First-principles data

- Ga3Se4 [P-43m, No. 215], neutral Va_Se center, 28 atoms/cell: HSE06 density of states within about 0.4 eV of the Fermi level 0.008 states/eV per atom
- PtFe [Pmma, No. 51], neutral Va_Pt center, 32 atoms/cell: r²SCAN+rVV10 density of states within about 0.4 eV of the Fermi level 0.728 states/eV per atom, net spin moment of the cell 0.018 μB, largest spin moment on one atom 3.296 μB
- PdTe [R-3m, No. 166]: r2SCAN density of states within about 0.4 eV of the Fermi level 0.491 states/eV per atom
- MoTiSe2Te2 [P3m1, No. 156]: HSE06 density of states within about 0.4 eV of the Fermi level 0.235 states/eV per atom
- Al3Cu6Co [P3m1, No. 156], Li_Cu center (site 5 of 6), 16.7% Li doping: PBEsol density of states within about 0.4 eV of the Fermi level 0.440 states/eV per atom, spin polarisation near the Fermi level -25.71 %, net spin moment of the cell 1.074 μB, largest spin moment on one atom 1.067 μB
- CoNbP [P31m, No. 157]: AM05 density of states within about 0.4 eV of the Fermi level 0.783 states/eV per atom
- TaPd [P4/nmm]: v2-sregTM density of states within about 0.4 eV of the Fermi level 0.601 states/eV per atom
- Au7Ag3 [P-1]: r2SCAN density of states within about 0.4 eV of the Fermi level 0.247 states/eV per atom
- FeIr2 [P21/m], neutral Ir vacancy (next to 6 Fe and 6 Ir), 24-atom cell: vdW-DF-cx density of states within about 0.4 eV of the Fermi level 1.093 states/eV per atom, spin polarisation near the Fermi level -1.83 %, net spin moment of the cell 0.708 μB, largest spin moment on one atom 2.475 μB
- AgAuMg2 [Fm-3m, No. 225], Cd_Mg center, 1 out of 16: HSE06 density of states within about 0.4 eV of the Fermi level 0.236 states/eV per atom
- Co3Fe5V8Ta8 [P422, No. 89]: TM density of states within about 0.4 eV of the Fermi level 1.208 states/eV per atom
- Cu4Ag4PO5 [C2, No. 5], dopants close together: r²SCAN+D3(BJ)-ATM (remark: doubtful: the cells may be in different spin or electronic states, so their differences needn't come from the stated change) density of states within about 0.4 eV of the Fermi level 0.141 states/eV per atom, net spin moment of the cell 3.994 μB, interaction energy of the pair (negative for attraction) -2.427 eV
- Y3ScPt12 [P4/mmm], Zr substituting for Y (site 2 of 2), 1 in 6: PBEsol density of states within about 0.4 eV of the Fermi level 0.578 states/eV per atom
- Cu3SbSe4 [I-42m, No. 121], Sn_Cu center (site 2 of 2), 1 out of 12: PBEsol density of states within about 0.4 eV of the Fermi level 0.409 states/eV per atom
- Ni5Nb [F-43m, No. 216], Mo_Nb center, 1 out of 4: optB88-vdW density of states within about 0.4 eV of the Fermi level 0.896 states/eV per atom
- RuCrNb2N2 [P4mm, No. 99]: PBEsol density of states within about 0.4 eV of the Fermi level 0.770 states/eV per atom